Computed values

compound & space group & case & theory & remark & result \\
\hline
O3-CoNaO2 & No. 166 & -1% equibiaxial strain in (0001) & PBEsol & - & E(ε) − E(0) 2.322 meV atom⁻¹ \\
AuNiCaSi2 & No. 119 & - & r²SCAN & - & volumetric mass density 6.894 g cm⁻³; mean nearest-neighbor separation 2.556 Å; cell parameter a 4.136 Å; c lattice constant 9.910 Å; average nearest-neighbor distance at the 4-coordinate Au site 2.437 Å \\
InZnAsSe & No. 160 & ε_biax = +1% in the (0001) plane, all other strains zero & r²SCAN & - & E(ε) − E(0) 2.090 meV atom⁻¹; mean in-plane stress σ∥ (positive = tensile) 1.357 GPa \\
Cd4SSe3 & No. 47 & keeping the Sn4SSe3 lattice & LDA & - & near-Fermi-level density of states (DOS, window half-width ≈ 0.2 eV) 0.394 states/eV per atom \\
PdTiGe & No. 189 & - & PET-MAD-S 1.6 (machine-learned potential) & - & formation enthalpy -0.71 eV per atom \\
AlGa4As3N2 & No. 5 & - & PBEsol+D3(BJ) & - & atomic volume 17.0 A^3/atom \\
CuAg2Pt3 & No. 164 & - & HSE06 & - & formation enthalpy -0.13 eV per atom \\
IrCoLa2Ge2 & No. 115 & - & BEEF-vdW & - & net magnetic moment μ 0.10 Bohr magnetons per atom \\
LaLuY2O6 & Pm & - & PBEsol & - & εs 20.7 \\
GaBP2 & No. 160 & +2% equibiaxial strain in (0001) & LDA & - & E(ε) − E(0) 9.168 meV atom⁻¹; mean in-plane stress σ∥ (positive = tensile) 4.617 GPa \\
CsRb2MgBr5 & Immm & - & r2SCAN+D3(BJ)-ATM & without LO-TO splitting & highest phonon wavenumber at q = 0 (without LO–TO splitting) 242 cm⁻¹ \\
D019 SnTi3 & No. 194 & - & HSE06 & without LO-TO splitting & highest phonon wavenumber at q = 0 (without LO–TO splitting) 283 cm⁻¹ \\
BaPBiO6 & P312 & - & PBEsol & - & εs 13.2 \\
Cd2Mg3O5 & No. 166 & - & HSE06 & - & computed Eg^dir 3.291 eV \\
Al2PtHf6 & No. 189 & -3% equibiaxial strain in (11-20) & HSE06 & - & atomic volume 19.6 A^3/atom \\
Zr3ScC & No. 221 & - & PBEsol & - & lowest ω_opt(Γ) (< 0 if imaginary) 136.8 cm⁻¹ \\
Hg4S2SeTe & No. 121 & - & HSE06 & - & formation enthalpy -0.23 eV per atom \\
O3-MoLiO2 & - & at 2 GPa & r²SCAN & - & atomic volume 8.8 A^3/atom \\
CuAgPtHf & No. 119 & - & r²SCAN & - & basal-plane ρλ 16.56 10⁻¹⁶ Ω m²; ρλ along the c-axis 38.34 10⁻¹⁶ Ω m² \\
B3As2Sb & P3m1 & -0.75% biaxial strain in the (10-10) plane & HSE06 & - & computed Eg^dir 2.262 eV \\
Al4N3Sb & No. 6 & - & GAM & doubtful: it relaxed to a cell whose proportions differ from the given one's by over 8% & atomic volume 15.7 A^3/atom \\
scheelite WSrO4 & No. 88 & uniaxial [110] strain of +1.5%, laterally clamped & r²SCAN & - & mean nearest-neighbor separation 1.919 Å; distance from tungsten to the closest atom in its first coordination shell 1.786 Å; longest W bond length in the first coordination shell 1.788 Å \\
CoB2O4 & C2/c & - & SCAN & not the ground state & largest atomic spin magnetic moment 2.705 μB \\
MgSc2O4 & No. 160 & - & MACE-MPA-0 (machine-learned potential) & - & C44 60.52 GPa; Poisson's ratio (Hill) 0.323; polycrystalline longitudinal elastic wave velocity vl 7.743 km s⁻¹; transverse elastic wave velocity in the polycrystal 3.959 km s⁻¹; Debye temperature ΘD from the average sound velocity 569.7 K \\
Ga2In5Sb3As4 & No. 160 & -3.6% [0001] uniaxial strain & r²SCAN & - & average lateral strain 0.902 % \\
A15 AlV3 & - & - & HSE12s & - & near-Fermi-level density of states (DOS, window half-width ≈ 0.2 eV) 0.658 states/eV per atom; spin polarization near the Fermi level -40.24 %; largest atomic spin magnetic moment 0.654 μB \\
CdSb2 & No. 98 & - & HSE06 & - & computed electronic band gap 0.37 eV \\
HfS2 & No. 166 & +1% [0001] uniaxial strain & r2SCAN+D3(BJ) & - & E(ε) − E(0) 0.144 meV atom⁻¹; uniaxial normal stress (compression negative) 0.315 GPa \\
Lu4Ba3O9 & No. 155 & ε_biax = +2% in the (0001) plane, all other strains zero & r²SCAN & without LO-TO splitting & highest phonon wavenumber at q = 0 (without LO–TO splitting) 657 cm⁻¹ \\
AlAuHf & No. 216 & - & r²SCAN & - & formation enthalpy -0.62 eV per atom \\
KGeAs & No. 156 & - & PBEsol & doubtful: the gap is so narrow that the bands may be inverted & directionally averaged hole effective mass (harmonic mean) 0.252 m_0 \\
Au3Sr & No. 166 & - & HSE06 & - & computed electronic band gap 0.00 eV \\